Computed values

compound	symmetry	case	method	average volume per atom [Å³/atom]
Ti3GaC	Pm-3m	-	rVV10	15
CGe9Si2	P3m1, trigonal	-	GFN1-xTB (tight binding)	22
Mo3V	P4/mmm, tetragonal	-	WC	15
AlLaCN2O2	P3m1, trigonal	-	r2SCAN+rVV10	13
Ag2HgSiTe4	I-42m	-	r2SCAN meta-GGA	32
MgHg4Se4Te	I-4m2	-	PET-OMat-S (machine-learned potential)	31
CuBiO2	P63/mmc, hexagonal	-	r2SCAN meta-GGA	17
Hg3BeS4	I-42m, tetragonal	(001)-plane biaxial strain: -0.5%	PET-OMAD-S (machine-learned potential)	22
Al4Cr	Im-3m, cubic	-	HSE06 hybrid DFT	18
MoTiNb4	P-3m1, trigonal	-	r2SCAN meta-GGA	17
ordered Mg0.5Zn0.5O	P3m1, trigonal	(4,4) superlattice	r2SCAN meta-GGA	12
Mg4PbTe2SSe2	Cm, monoclinic	-	PET-OMAD-S (machine-learned potential)	23